crystal	symmetry	functional	result
KCaHfSbO6	F-43m	r2SCAN meta-GGA	average QTAIM atomic volume of K 15.6 Å^3; average QTAIM atomic volume of Ca 13.4 Å^3; average QTAIM atomic volume of Hf 9.6 Å^3; average QTAIM atomic volume of Sb 8.4 Å^3; average QTAIM atomic volume of O 13.8 Å^3
Hg2GeSe	Pmn21	r2SCAN+rVV10	average QTAIM atomic volume of Hg 26.3 Å^3; average QTAIM atomic volume of Ge 19.2 Å^3; average QTAIM atomic volume of Se 27.8 Å^3
C17H15NO4S	P-1	r2SCAN+rVV10	average QTAIM atomic volume of C 9.8 Å^3; average QTAIM atomic volume of H 6.0 Å^3; average QTAIM atomic volume of O 17.8 Å^3; average QTAIM atomic volume of N 15.5 Å^3; average QTAIM atomic volume of S 4.3 Å^3
monoclinic In₂WO₆	No. 13	r2SCAN meta-GGA	average QTAIM atomic volume of In 11.7 Å^3; average QTAIM atomic volume of W 8.9 Å^3; average QTAIM atomic volume of O 12.8 Å^3
PdAgAu	C2/m	r2SCAN meta-GGA	average QTAIM atomic volume of Pd 15.9 Å^3; average QTAIM atomic volume of Ag 15.6 Å^3; average QTAIM atomic volume of Au 18.0 Å^3
orthorhombic ordered BaGa₁.₅Al₀.₅	No. 69	r2SCAN meta-GGA	average QTAIM atomic volume of Ba 30.2 Å^3; average QTAIM atomic volume of Ga 31.4 Å^3; average QTAIM atomic volume of Al 22.3 Å^3
trigonal Au₇In₃	No. 165	r2SCAN meta-GGA	average QTAIM atomic volume of Au 20.3 Å^3; average QTAIM atomic volume of In 16.5 Å^3
monoclinic CsRb₂BiCl₆	No. 14	r2SCAN+rVV10	average QTAIM atomic volume of Cs 38.7 Å^3; average QTAIM atomic volume of Rb 28.8 Å^3; average QTAIM atomic volume of Bi 20.2 Å^3; average QTAIM atomic volume of Cl 36.7 Å^3
orthorhombic Mn₂GeO₄	No. 55	r2SCAN+U	average QTAIM atomic volume of Mn 9.8 Å^3; average QTAIM atomic volume of Ge 6.3 Å^3; average QTAIM atomic volume of O 11.6 Å^3
tetragonal ordered Hf₀.₅Ti₀.₅Bi₂	No. 97	r2SCAN+rVV10	average QTAIM atomic volume of Hf 16.7 Å^3; average QTAIM atomic volume of Ti 13.3 Å^3; average QTAIM atomic volume of Bi 29.9 Å^3
orthorhombic WO₃	No. 57	r2SCAN meta-GGA	average QTAIM atomic volume of W 9.0 Å^3; average QTAIM atomic volume of O 15.0 Å^3
monoclinic C₂H₁₀Co₂F₄N₂O₆P₂	No. 15	r2SCAN+rVV10	average QTAIM atomic volume of N 12.0 Å^3; average QTAIM atomic volume of H 4.0 Å^3; average QTAIM atomic volume of Co 9.3 Å^3; average QTAIM atomic volume of C 8.1 Å^3; average QTAIM atomic volume of P 2.8 Å^3; average QTAIM atomic volume of O 15.3 Å^3
monoclinic La₆SbSe₂S₃	No. 12	r2SCAN+rVV10	average QTAIM atomic volume of La 23.3 Å^3; average QTAIM atomic volume of Sb 40.2 Å^3; average QTAIM atomic volume of Se 33.6 Å^3; average QTAIM atomic volume of S 28.6 Å^3
Sr7Ag2Al6F34	C2/m	r2SCAN meta-GGA	average QTAIM atomic volume of Ag 18.9 Å^3; average QTAIM atomic volume of Sr 16.5 Å^3; average QTAIM atomic volume of Al 3.0 Å^3; average QTAIM atomic volume of F 13.5 Å^3
triclinic AuGaSn	No. 2	r2SCAN meta-GGA	average QTAIM atomic volume of Au 24.2 Å^3; average QTAIM atomic volume of Ga 17.8 Å^3; average QTAIM atomic volume of Sn 23.1 Å^3
ZrPd5Si	P4/mmm	r2SCAN meta-GGA	average QTAIM atomic volume of Zr 12.4 Å^3; average QTAIM atomic volume of Pd 17.3 Å^3; average QTAIM atomic volume of Si 10.6 Å^3
C10H12BrNO3	P21	r2SCAN+rVV10	average QTAIM atomic volume of C 8.5 Å^3; average QTAIM atomic volume of H 5.8 Å^3; average QTAIM atomic volume of O 15.6 Å^3; average QTAIM atomic volume of N 14.7 Å^3; average QTAIM atomic volume of Br 34.3 Å^3
monoclinic Sn₂TaSe₆	No. 12	r2SCAN+rVV10	average QTAIM atomic volume of Sn 17.1 Å^3; average QTAIM atomic volume of Ta 13.7 Å^3; average QTAIM atomic volume of Se 30.9 Å^3
orthorhombic TiPdPt₄	No. 65	r2SCAN meta-GGA	average QTAIM atomic volume of Ti 8.8 Å^3; average QTAIM atomic volume of Pd 14.5 Å^3; average QTAIM atomic volume of Pt 16.8 Å^3
Li2BrCl	P3m1	r2SCAN meta-GGA	average QTAIM atomic volume of Li 3.8 Å^3; average QTAIM atomic volume of Br 43.7 Å^3; average QTAIM atomic volume of Cl 39.0 Å^3
monoclinic Na₅CoO₂(CO₃)	No. 3	r2SCAN+U	average QTAIM atomic volume of Na 9.6 Å^3; average QTAIM atomic volume of Co 35.1 Å^3; average QTAIM atomic volume of C 3.5 Å^3; average QTAIM atomic volume of O 18.3 Å^3
trigonal C₈HF₇N₂	No. 145	r2SCAN+rVV10	average QTAIM atomic volume of C 7.7 Å^3; average QTAIM atomic volume of H 2.4 Å^3; average QTAIM atomic volume of N 14.2 Å^3; average QTAIM atomic volume of F 15.0 Å^3
monoclinic Tl₃TiCl₇	No. 8	r2SCAN+rVV10	average QTAIM atomic volume of Tl 31.5 Å^3; average QTAIM atomic volume of Ti 8.3 Å^3; average QTAIM atomic volume of Cl 29.9 Å^3
monoclinic V₂Cu	No. 11	r2SCAN meta-GGA	average QTAIM atomic volume of V 12.2 Å^3; average QTAIM atomic volume of Cu 13.9 Å^3